DFT results

* Co3Ni2 (P4/mmm): DFT (r2SCAN) elastic constant C13 159.5 GPa, elastic constant C33 321.8 GPa, elastic constant C44 142.9 GPa, largest spin moment on one atom 1.999 μB, Poisson's ratio (Hill average) 0.315, longitudinal speed of sound in a polycrystal 6.095 km/s
* CdPb2STe2 (I4/mmm): DFT (r2SCAN) hole mass (harmonic mean over directions) 0.139 m_e
* CoNi2Pt2Ru3 (I4mm): DFT (PBEsol) density of states within about 0.2 eV of the Fermi level 1.259 states/eV per atom, spin polarisation near the Fermi level -11.40 %, largest spin moment on one atom 0.311 μB
* ScRh2NiB (P4/mmm): DFT (r2SCAN) density of states within about 0.2 eV of the Fermi level 0.052 states/eV per atom
* CoZn3 (I4/mmm): hybrid DFT (HSE06) (remark: doubtful: it includes the strain energy of another functional's geometry) formation energy 0.18 eV per atom
* Al4CoLa2Ru3 (P-4m2): PET-OMat-S (machine-learned potential) shear modulus (Hill average) 30.30 GPa, Young's modulus (Hill average) 82.38 GPa, elastic constant C11 145.0 GPa, elastic constant C12 97.99 GPa, elastic constant C13 65.38 GPa, elastic constant C33 138.3 GPa
* ordered Rb0.25K0.75I (Cmmm): SevenNet-0 (machine-learned potential) shear modulus (Hill average) 2.97 GPa, Young's modulus (Hill average) 8.16 GPa, Poisson's ratio (Hill average) 0.376, longitudinal speed of sound in a polycrystal 2.203 km/s, transverse speed of sound in a polycrystal 0.983 km/s, elastic Debye temperature 90.84 K
* CrIr10V (Imm2): DFT (PBEsol) calculated band gap 0.00 eV